Computed values

We ran r²SCAN+U on AlVO3 (R3c) and found that its ρ is 4.48 g/cc.
When monoclinic FeRhF8 (No. 12) is calculated with r²SCAN, the ρ is 3.35 g/cc, the E_compound − E_competing phases is 18 meV per atom and the cohesive energy per atom is 3.66 eV atom⁻¹.
We ran r²SCAN on YFeN2 (P4/nmm) and found that its ρ is 5.26 g/cc, its cohesive energy per atom is 5.42 eV atom⁻¹ and its density of states at the Fermi level is 0.346 per eV per atom.
We ran r²SCAN on hexagonal TiOsSi (No. 189) and found that its ρ is 10.28 g/cc, its E_compound − E_competing phases is 49 meV per atom, its cohesive energy per atom is 6.62 eV atom⁻¹ and its density of states at the Fermi level is 0.59 per eV per atom.
In the lab, Na2In2GeSe6 (Cc) shows a density of 4.38 g/cm³ (monoclinic, calculated from X-ray cell). We ran r²SCAN+rVV10 on Na2In2GeSe6 (Cc) and found that its ρ is 4.37 g/cc, its E_compound − E_competing phases is -3 meV per atom and its cohesive energy per atom is 3.35 eV atom⁻¹.
When Ga2B3P5O20 (P1) is calculated with r²SCAN, the ρ is 2.97 g/cc, the E_compound − E_competing phases is 17 meV per atom and the cohesive energy per atom is 5.66 eV atom⁻¹.
We ran r²SCAN+rVV10 on triclinic Sn2WO3F4 (No. 2) (no spin) and found that its ρ is 5.23 g/cc and its cohesive energy per atom is 5.02 eV atom⁻¹.
We ran r²SCAN on tetragonal LiRhSi (No. 129) and found that its ρ is 4.74 g/cc, its cohesive energy per atom is 4.59 eV atom⁻¹ and its density of states at the Fermi level is 0.19 per eV per atom.